Task: estimate the rVV10 result for C₂₂H₁₉NOSe (P1) (P = 2 GPa) (remark: doubtful: the cell isn't fully relaxed; without LO-TO splitting).
Answer: highest optical phonon frequency at Γ 3144 cm⁻¹

Q: What does LDA give for NbPd (P4/mmm)?
A: The density of states within about 0.2 eV of the Fermi energy is 0.775 states/eV per atom and the mean magnitude of the group velocity on the Fermi surface is 5.150 10⁵ m/s.

Q: What does PBEsol give for CaBi2GeO6 (R3) (on the lattice of CaBi2NbO6)?
A: The median of the energy distribution of optical transitions is 5.489 eV.

Task: estimate the PBEsol result for Hf₆GeAs₂ (P6̄2m) (P6̄2m ordered phase, 50% dissimilar pairs).
Answer: density of states within about 0.4 eV of the Fermi energy 0.430 states/eV per atom

Q: What does HISS+SOC give for YGaPbSi (P4/mmm)?
A: The average volume per atom is 21.8 A^3/atom.

Q: What does PBEsol give for KBiCl₆ (R3̄m)?
A: The formation energy per atom is -0.90 eV per atom.

Task: estimate the HSE06 result for Mg₂YAsO₆ (R3) (remark: doubtful: two programs disagree under PBEsol).
Answer: hole conductivity effective mass (directional harmonic mean) 3.842 m₀

Q: What does PBEsol give for ReFe2Al (F-43m)?
A: The formation energy per atom is -0.03 eV per atom.

Q: What does r²SCAN50 give for ordered In₀.₁Ga₀.₁Al₀.₈As₀.₄P₀.₆ (Pm) (+0.75% biaxial strain parallel to (001))?
A: The calculated E_g^dir is 4.292 eV.

Q: What does HSE06+D3(BJ) give for C₆H₉TlF₃NO (P2₁/c)?
A: The calculated E_g^dir is 4.933 eV.

Q: What does r2SCAN give for ZrWN₂ (P6̄) (-2% biaxial strain parallel to (0001))?
A: The density of states within about 0.4 eV of the Fermi energy is 0.160 states/eV per atom, the ΔE vs. the undeformed cell is 19.02 meV/atom and the mean in-plane stress σ_∥ (positive = tensile) is -12.80 GPa.

Task: estimate the MACE-MPA-0 (machine-learned potential) result for LiIrGe₂O₆ (R3).
Answer: elastic stiffness c44 44.87 GPa, Poisson's ratio (Voigt–Reuss–Hill average) 0.323, v_L (polycrystal) 5.324 km/s, polycrystalline transverse sound velocity 2.723 km/s and θ_D from the mean sound velocity 420.9 K

Task: estimate the HSE06 result for Mg₅CuIn (P4/mmm).
Answer: average volume per atom 21.2 A^3/atom

Q: What does PET-OMat-S (machine-learned potential) give for Nb₂RuIrO₈ (Imm2)?
A: The average volume per atom is 11.6 A^3/atom.

Q: What does PET-OMAD-S (machine-learned potential) give for MgZnSnAl₂ (I4mm)?
A: The lowest zone-center optical phonon frequency (negative if imaginary) is 50.05 cm⁻¹.

Task: estimate the BEEF-vdW result for ZrHf2S (Cmcm).
Answer: calculated band gap 0.00 eV

Task: estimate the QSGW result for 2H-CuAlO2 (P63/mmc) (+2.4% uniaxial strain along [11-20]).
Answer: calculated band gap 4.39 eV

Task: estimate the PET-OMat-S (machine-learned potential) result for NbV₄Ni (F4̄3m).
Answer: incompressibility 163 GPa

Task: estimate the r2SCAN result for Au₄Ag₂Sn₃ (C2/m).
Answer: density of states within about 0.2 eV of the Fermi energy 0.293 states/eV per atom

Q: What does PET-MAD-S 1.6 (machine-learned potential) give for Ti₄Mo₃ (Cm) (-2% biaxial strain parallel to (010))?
A: The ΔE vs. the undeformed cell is 7.919 meV/atom and the mean in-plane stress σ_∥ (positive = tensile) is -3.904 GPa.

Task: estimate the PET-MAD-S 1.6 (machine-learned potential) result for Cu₂In₃Au₂ (C2/m) (remark: without LO-TO splitting).
Answer: highest optical phonon frequency at Γ 206 cm⁻¹

Task: estimate the HSE06 result for AlCu₅ (P2/m) (in the unit cell of NiCu₅).
Answer: density of states within about 0.2 eV of the Fermi energy 0.225 states/eV per atom

Task: estimate the PBEsol result for PdFeOTe (Pmmn) (+−+− spin arrangement).
Answer: density of states within about 0.4 eV of the Fermi energy 0.928 states/eV per atom, largest local spin magnetic moment μ_spin 2.707 μB and total energy with respect to the ferromagnetically initialised state 134.3 meV per Fe atom

Q: What does PET-OMAD-S (machine-learned potential) give for GaAl₄N₂P₃ (I4̄m2) (uniaxial ε_[001] = +1%, ε_⊥ = 0)?
A: The ΔE vs. the undeformed cell is 0.686 meV/atom and the uniaxial stress (+ tensile, − compressive) is 1.381 GPa.

Task: estimate the HSEsol result for UFeGa₅ (I4/mmm).
Answer: total magnetic moment per atom 0.31 Bohr magnetons per atom

Task: estimate the rev-vdW-DF2 result for Al₃Se₂S (P3m1) (P = 3 GPa).
Answer: incompressibility 53 GPa

Task: estimate the HSE06+D3 result for CO₂ (Pbcn) (-1.5% biaxial strain parallel to (100)).
Answer: a 4.918 Å, b 6.323 Å, cell length c 5.848 Å, theoretical density 1.607 g/cc, mean nearest-neighbor separation 1.162 Å and shortest bond length from C to its first coordination sphere 1.162 Å
In experiments on unstrained CO2 (dry ice, Pa-3), the density is 1560 kg/m³, or 1.56 g/cm³.

Task: estimate the PBEsol result for TbPtP (F-43m).
Answer: density of states within about 0.2 eV of the Fermi energy 2.493 states/eV per atom, mean magnitude of the group velocity on the Fermi surface 0.344 10⁵ m/s, DOS spin polarization near E_F -99.12 % and largest local spin magnetic moment μ_spin 5.841 μB

Task: estimate the PBEsol result for ordered Cs₀.₄Na₀.₆Br (C2/m).
Answer: calculated E_g^dir 3.927 eV

Task: estimate the rev-vdW-DF2 result for Ge5Se6 (R-3m).
Answer: density of states within about 0.4 eV of the Fermi energy 0.445 states/eV per atom

Q: What does PBEsol give for hexagonal Gd₂O₃ (-1.6% biaxial strain parallel to (112̄0))?
A: The largest local spin magnetic moment μ_spin is 6.777 μB, the ΔE vs. the undeformed cell is 4.478 meV/atom and the mean in-plane stress σ_∥ (positive = tensile) is -3.043 GPa.

Q: What does r²SCAN+D3(BJ) give for LiCuBi₂O₂S₂ (P4̄m2)?
A: The conduction-band effective mass is 0.33 m₀.